Computed values

Crystal, Symmetry, System, Method, Remark, Result, lab value
Ag2Cu2In, R-3m, "(10-11) surface, 7.5 Å film", PET-OMat-S (machine-learned potential), -, surface energy σ 0.52 J m-2, -
(10-10)-oriented Sc3RhAl3Si2 surface, "P-62m, hexagonal", 22.8 Å film, hybrid DFT (HSE06), -, DOS near EF (about ±0.2 eV) 0.268 states/eV per atom, -
ordered Mg0.375Cd0.25Zn0.375O, "Cm, monoclinic", "neutral zinc vacancy (site 3 of 3), 32-atom cell, from the pure elements", DFT-LDA, doubtful: it includes the strain energy of another functional's geometry, E_f 6.87 eV, -
Ta4Nb4AsP7, Cm, -, HSEsol, -, DOS near EF (about ±0.4 eV) 0.131 states/eV per atom, -
CsLiTlBi, "R3m, rhombohedral", -, DFT (PBEsol), -, effective mass of electrons 0.25 m_e, -
Sr2Pd3P3, Immm, "Ca substituting for Sr (next to 6 P and 8 Pd), 25% Ca", AM05, -, DOS near EF (about ±0.4 eV) 0.375 states/eV per atom, -
CaPb2SnTe4, "P2/m, monoclinic", "neutral tin-on-tellurium antisite (next to 1 Ca, 3 Pb and 2 Sn), 32-atom cell", N12, doubtful, net spin magnetic moment per cell 0.296 μ_B; largest atomic spin magnetic moment 0.039 μ_B, -
ordered Al0.5In0.5N, "Cm, monoclinic", -, hybrid DFT (HSE06), -, computed band gap 1.72 eV, "Al0.5In0.5N (alloy, wurtzite, P63mc): optical gap = 2.56 eV (film, sputtered on sapphire, degenerate n-type 10^20-10^21 cm-3, Burstein-Moss shifted)"
β-tungsten, -, "substitutional chromium (12-fold site), 1 in 32", vdW-DF-cx, -, DOS near EF (about ±0.4 eV) 0.466 states/eV per atom, -
TaVMoC2, "R3m, rhombohedral", -, DFT (PBEsol), without LO-TO splitting, highest optical phonon frequency at Γ 676 cm⁻¹, -
MnFe3, P4/mmm, "Cr substituting for Mn, 25% Cr", rev-vdW-DF2+SOC, doubtful, DOS near EF (about ±0.4 eV) 1.042 states/eV per atom; net spin magnetic moment per cell 27.16 μ_B; largest atomic spin magnetic moment 2.293 μ_B; magnitude of the largest atomic orbital magnetic moment 0.050 μ_B, -
MnV4PtC2, "Immm, orthorhombic", -, hybrid DFT (HSE06), -, DOS near EF (about ±0.4 eV) 0.312 states/eV per atom, -
KRbNaIrBr6, "Cm, monoclinic", -, PET-MAD-S 1.6 (machine-learned potential), -, "energy of mixing ΔE_mix (reference states: Rb2NaIrBr6 and K2NaIrBr6, both in space group P-3m1) 0.086 meV/atom", -
LaRhAgGa2, "Cmme, orthorhombic", "lithium dopant on a silver site, 1 in 6", hybrid DFT (HSE06), -, DOS near EF (about ±0.4 eV) 0.432 states/eV per atom, -
(0001)-oriented cobalt surface, "P6/mmm, hexagonal", 10.4 Å film, DFT-LDA, doubtful: it includes the strain energy of another functional's geometry, surface energy σ 2.83 J m-2, "Co (phase not stated): mean surface energy = 2.282 J/m² (high temperature, printed temperature unit doubtful)"
(001)-oriented PtGeTe surface, "P2_13, cubic", 12.5 Å film, hybrid DFT (HSE06), doubtful: it includes the strain energy of another functional's geometry, surface energy σ 0.81 J m-2, -